We ran r²SCAN ΔSCF on r²SCAN+rVV10 geometries on a surface Mg atom (bonded to 5 O, and to F of the adsorbate; 0.1 Å above the adsorbate-free surface's top heavy atom; one of 4 alike) beside intact adsorbed MoF6 on bare MgO(100) (coverage 0.71 per nm²) (remark: its lab check passed, but had no case like this; its calibration, in a metal, may not carry over; a bond of the surface opens) and found that its core-level Mg 2p3/2 binding energy (from the vacuum level of the adsorbate-free surface, calibrated to one measured line) is 53.89 eV.